Calculated properties

Si dangling bond with three Si back-bonds in the near-interface region of Si(001) covered by HfO₂, 0.7 Å into the Si from interface 2, the lower (001) face of Si against HfO2, total charge 0, reaction: Si• + H2O → Si-OH + H; r2SCAN + harmonic transition-state theory (remark: one path at one site in one model; the released atom ends up bonded, not free; an end point may not be fully relaxed; more than one step, with one saddle converged; only H's modes are counted, with one too many at the saddle; no tunnelling; not checked against measurements); KIE (kH/kD) of the forward reaction at 125 °C 1.1; KIE (kH/kD) of the forward reaction at 400 °C 1.1
•Ga≡N3 defect near the interface of Si₃N₄ on polar-face Al₀.₂₅Ga₀.₇₅N, 0.6 Å into the Al0.25Ga0.75N from interface 1, the metal face, (0001), of Al0.25Ga0.75N against Si3N4, total charge +1, reaction: Ga-H + H on an anion → bare Ga + H2; r2SCAN + harmonic transition-state theory (remark: one path at one site in one model; only H's modes are counted; no tunnelling; not checked against measurements); KIE (kH/kD) of the forward reaction at 125 °C 3.4; KIE (kH/kD) of the forward reaction at 400 °C 2.2; reverse H/D kinetic isotope effect at 125 °C 2.0; reverse H/D kinetic isotope effect at 400 °C 1.9
Ge dangling bond back-bonded to three O atoms near the GeO₂/Ge(001) interface, 3.7 Å into the amorphous GeO2 from interface 2, total charge 0, reaction: Ge-H + HF → Ge-F + H2; r2SCAN + harmonic transition-state theory (remark: one path at one site in one model; only H's modes are counted; no tunnelling; not checked against measurements); KIE (kH/kD) of the forward reaction at 125 °C 3.0; KIE (kH/kD) of the forward reaction at 400 °C 2.0; reverse H/D kinetic isotope effect at 125 °C 1.7; reverse H/D kinetic isotope effect at 400 °C 1.8
V_O near the interfaces of SiO₂ on the two polar faces of 4H-SiC, 0.9 Å into the amorphous SiO2 from interface 1, the Si face, (0001), of 4H-SiC against SiO2, total charge 0, reaction: Si-Si + H2 → Si-H + H-Si; r2SCAN + harmonic transition-state theory (remark: one path at one site in one model; may include a change elsewhere in the stack; only H's modes are counted; no tunnelling; not checked against measurements); KIE (kH/kD) of the forward reaction at 125 °C 2.3; KIE (kH/kD) of the forward reaction at 400 °C 2.1; reverse H/D kinetic isotope effect at 125 °C 2.6; reverse H/D kinetic isotope effect at 400 °C 1.9
an N vacancy near the interface of Si3N4 on Si(001), 0.1 Å into the Si from interface 1, total charge +1, reaction: among the atoms of the N vacancy + H2, a step that breaks H-H and forms Si-H and Si-H; r2SCAN + harmonic transition-state theory (remark: one path at one site in one model; a more direct path may be much lower; only H's modes are counted; no tunnelling; not checked against measurements); KIE (kH/kD) of the forward reaction at 125 °C 2.1; KIE (kH/kD) of the forward reaction at 400 °C 1.8; reverse H/D kinetic isotope effect at 125 °C 1.6; reverse H/D kinetic isotope effect at 400 °C 1.3
Si dangling bond (Ge, O, Si back bonds) near the interface in HfO₂/SiO₂/Si₀.₇₅Ge₀.₂₅(001) strained to match Si, 0.6 Å into the Si0.75Ge0.25 from interface 1, the upper (001) face of Si0.75Ge0.25 against SiO2, total charge 0, reaction: Si-H → bare Si + H in a nearby bond; r2SCAN + harmonic transition-state theory (remark: one path at one site in one model; only H's modes are counted; no tunnelling; the same calculation in HSE06 missed its lab check); KIE (kH/kD) of the forward reaction at 125 °C 2.1; KIE (kH/kD) of the forward reaction at 400 °C 1.7; reverse H/D kinetic isotope effect at 125 °C 1.8; reverse H/D kinetic isotope effect at 400 °C 1.5
threefold-coordinated Si atom with one dangling bond and three O neighbours, near the interface between SiO₂ and Si₀.₇₅Ge₀.₂₅(110) strained to the Si lattice, 4.3 Å into the amorphous SiO2 from interface 2, total charge 0, reaction: Si• + H2O → Si-OH + H; r2SCAN + harmonic transition-state theory (remark: one path at one site in one model; an end point may not be fully relaxed; only H's modes are counted, with one too many at the saddle; no tunnelling; not checked against measurements); KIE (kH/kD) of the forward reaction at 125 °C 1.0; KIE (kH/kD) of the forward reaction at 400 °C 1.0; reverse H/D kinetic isotope effect at 125 °C 0.2; reverse H/D kinetic isotope effect at 400 °C 0.4
an O vacancy near the interface of amorphous SiO2 on amorphous InGaZnO4 (model 2), 1.8 Å into the amorphous SiO2 from interface 1, total charge 0, reaction: Si-Si + H2 → Si-H + H-Si; r2SCAN + harmonic transition-state theory (remark: one path at one site in one model; only H's modes are counted; no tunnelling; not checked against measurements); KIE (kH/kD) of the forward reaction at 125 °C 2.0; KIE (kH/kD) of the forward reaction at 400 °C 2.0; reverse H/D kinetic isotope effect at 125 °C 2.8; reverse H/D kinetic isotope effect at 400 °C 2.0
As dangling bond (backed by two Ga and one As) near the interface of Al2O3 on As-terminated GaAs(001), 1.2 Å into the GaAs from interface 1, the upper As-terminated (001) face of GaAs against Al2O3, total charge +1, reaction: As-H + H in a bond of the channel → bare As + H2; r2SCAN + harmonic transition-state theory (remark: one path at one site in one model; a route with other bond changes is lower; the bonds that change differ from those named; only H's modes are counted; no tunnelling; not checked against measurements); KIE (kH/kD) of the forward reaction at 125 °C 2.4; KIE (kH/kD) of the forward reaction at 400 °C 1.8; reverse H/D kinetic isotope effect at 125 °C 3.4; reverse H/D kinetic isotope effect at 400 °C 2.3
an O vacancy near the interface of amorphous HfO2 on amorphous InGaZnO4, 2.4 Å into the amorphous InGaZnO4 from interface 1, total charge +2, reaction: H in the O vacancy + H on a nearby anion → the vacancy + H2; r2SCAN + harmonic transition-state theory (remark: one path at one site in one model; only H's modes are counted; no tunnelling; not checked against measurements); KIE (kH/kD) of the forward reaction at 125 °C 3.0; KIE (kH/kD) of the forward reaction at 400 °C 2.1; reverse H/D kinetic isotope effect at 125 °C 1.8; reverse H/D kinetic isotope effect at 400 °C 1.8
regular O atom near the interface of amorphous Al2O3 on ZnO(11-20), 2.1 Å into the amorphous Al2O3 from interface 1, total charge +1, reaction: O-H → H on another O, sought towards the channel's middle; r2SCAN + harmonic transition-state theory (remark: one path at one site in one model; the bonds that change differ from those named; only H's modes are counted; no tunnelling; not checked against measurements); KIE (kH/kD) of the forward reaction at 125 °C 2.5; KIE (kH/kD) of the forward reaction at 400 °C 1.8; reverse H/D kinetic isotope effect at 125 °C 3.7; reverse H/D kinetic isotope effect at 400 °C 2.4
a regular Si-Si bond near the interface of SiO2 on Si0.5Ge0.5(001) strained to Si, 1.6 Å into the Si0.5Ge0.5 from interface 1, total charge 0, reaction: Si-Si + H2 → Si-H + H-Si; r2SCAN + harmonic transition-state theory (remark: one path at one site in one model; the reactants have a lower arrangement; only H's modes are counted; no tunnelling; not checked against measurements); KIE (kH/kD) of the forward reaction at 125 °C 2.8; KIE (kH/kD) of the forward reaction at 400 °C 2.3
regular indium-oxygen bond near the interface of amorphous Al₂O₃ on amorphous InGaZnO₄, 3.3 Å into the amorphous InGaZnO4 from interface 2, total charge 0, reaction: In-O + H2O → In-OH + H-O; r2SCAN + harmonic transition-state theory (remark: one path at one site in one model; may include a change elsewhere in the stack; only H's modes are counted, with one too many at the saddle; no tunnelling; not checked against measurements); KIE (kH/kD) of the forward reaction at 125 °C 2.6; KIE (kH/kD) of the forward reaction at 400 °C 1.7
an N dangling bond (backed by two Si and one Ga) near the interface of Si3N4 on the polar faces of GaN, 1.3 Å into the amorphous Si3N4 from interface 1, the Ga face, (0001), of GaN against Si3N4, total charge +1, reaction: N-H + H on an anion → bare N + H2; r2SCAN + harmonic transition-state theory (remark: one path at one site in one model; more than one step, with one saddle converged; a lower spin state wasn't relaxed; no saddle lies above both ends; only H's modes are counted, with one too many at the saddle; no tunnelling; not checked against measurements); KIE (kH/kD) of the forward reaction at 125 °C 5.2; KIE (kH/kD) of the forward reaction at 400 °C 2.2
HfO₂-on-SiO₂ double layer on Si(110), Si dangling bond (backed by three Si, a centre of the Pb family) near the interface, 0.7 Å into the Si from interface 1, the upper (110) face of Si against SiO2, total charge 0, reaction: Si• + H2 → Si-H + H; r2SCAN + harmonic transition-state theory (remark: one path at one site in one model; a doubtful saddle; no saddle lies above both ends; only H's modes are counted; no tunnelling; the same calculation in HSE06 missed its lab check); KIE (kH/kD) of the forward reaction at 125 °C 4.3; KIE (kH/kD) of the forward reaction at 400 °C 2.7
O vacancy in the vicinity of the a-Al₂O₃/a-HfO₂ interface, 0.9 Å into the amorphous Al2O3 from interface 1, total charge 0, reaction: the O vacancy + H2 → 2 H on its cations; r2SCAN + harmonic transition-state theory (remark: one path at one site in one model; only H's modes are counted; no tunnelling; not checked against measurements); KIE (kH/kD) of the forward reaction at 125 °C 3.6; KIE (kH/kD) of the forward reaction at 400 °C 2.5
SiO2 on Si(110), Si dangling bond (backed by three Si, a centre of the Pb family) near the interface, 0.7 Å into the Si from interface 2, total charge 0, reaction: Si• + H2 → Si-H + H; r2SCAN + harmonic transition-state theory (remark: one path at one site in one model; the released atom ends up bonded, not free; only H's modes are counted; no tunnelling; the same calculation in HSE06 missed its lab check); KIE (kH/kD) of the forward reaction at 125 °C 5.1; KIE (kH/kD) of the forward reaction at 400 °C 3.0; reverse H/D kinetic isotope effect at 125 °C 3.3; reverse H/D kinetic isotope effect at 400 °C 2.1
an O vacancy near the interface of Hf0.5Zr0.5O2/SiO2 on Si(001), 4.6 Å into the amorphous Hf0.5Zr0.5O2 from interface 2, the first interface of SiO2 with Hf0.5Zr0.5O2, total charge +1, reaction: H in the O vacancy → the vacancy + H on a nearby anion; r2SCAN + harmonic transition-state theory (remark: one path at one site in one model; an end point may not be fully relaxed; the reactants have a lower arrangement; only H's modes are counted; no tunnelling; not checked against measurements); KIE (kH/kD) of the forward reaction at 125 °C 1.7; KIE (kH/kD) of the forward reaction at 400 °C 1.5
Si dangling bond with three Si back-bonds in the near-interface region of Si(001) covered by Al₂O₃, 0.9 Å into the Si from interface 1, the upper (001) face of Si against Al2O3, total charge +1, reaction: Si-H + H on an anion → bare Si + H2; r2SCAN + harmonic transition-state theory (remark: one path at one site in one model; only H's modes are counted; no tunnelling; the same calculation in HSE06 missed its lab check); KIE (kH/kD) of the forward reaction at 125 °C 2.7; KIE (kH/kD) of the forward reaction at 400 °C 1.7
regular O atom near the a-HfO₂/a-InGa₃Zn₂O₈ interface, 4.1 Å into the amorphous InGa3Zn2O8 from interface 1, total charge +1, reaction: O-H → H on another O, sought towards the channel's middle; r2SCAN + harmonic transition-state theory (remark: one path at one site in one model; only H's modes are counted; no tunnelling; not checked against measurements); KIE (kH/kD) of the forward reaction at 125 °C 3.5; KIE (kH/kD) of the forward reaction at 400 °C 2.3
As dangling bond backed by one As atom, one Ga atom and one In atom near the Al₂O₃ interface with the As-terminated (001) face of In₀.₅Ga₀.₅As, 1.4 Å into the In0.5Ga0.5As from interface 2, the lower As-terminated (001) face of In0.5Ga0.5As against Al2O3, total charge 0, reaction: among the atoms of As• + HCl, a step that breaks As-H and forms As-H; r2SCAN + harmonic transition-state theory (remark: one path at one site in one model; a more direct path may be much lower; only H's modes are counted; no tunnelling; not checked against measurements); KIE (kH/kD) of the forward reaction at 125 °C 1.3; KIE (kH/kD) of the forward reaction at 400 °C 1.3; reverse H/D kinetic isotope effect at 125 °C 1.3; reverse H/D kinetic isotope effect at 400 °C 1.3
regular O atom near the a-HfO₂/a-In₃GaZn₂O₈ interface, 4.0 Å into the amorphous In3GaZn2O8 from interface 1, total charge +1, reaction: O-H → H on another O, sought towards the channel's middle; r2SCAN + harmonic transition-state theory (remark: one path at one site in one model; only H's modes are counted, with one too many at the saddle; no tunnelling; not checked against measurements); KIE (kH/kD) of the forward reaction at 125 °C 2.0; KIE (kH/kD) of the forward reaction at 400 °C 1.5
Si2N2O on Si(001), Si dangling bond (backed by three Si, a centre of the Pb family) near the interface, 0.8 Å into the Si from interface 1, total charge 0, reaction: Si• + H2 → Si-H + H; r2SCAN + harmonic transition-state theory (remark: one path at one site in one model; the released atom ends up bonded, not free; an end point may not be fully relaxed; more than one step, with one saddle converged; the path dips below its start; only H's modes are counted; no tunnelling; the same calculation in HSE06 missed its lab check); KIE (kH/kD) of the forward reaction at 125 °C 4.3; KIE (kH/kD) of the forward reaction at 400 °C 2.7
regular O atom near the a-Al₂O₃/a-InGa₃Zn₂O₈ interface, 0.7 Å into the amorphous Al2O3 from interface 1, total charge +1, reaction: O-H → H on another O, sought towards the channel's middle; r2SCAN + harmonic transition-state theory (remark: one path at one site in one model; the reactants have a lower arrangement; only H's modes are counted; no tunnelling; not checked against measurements); KIE (kH/kD) of the forward reaction at 125 °C 4.0; KIE (kH/kD) of the forward reaction at 400 °C 2.5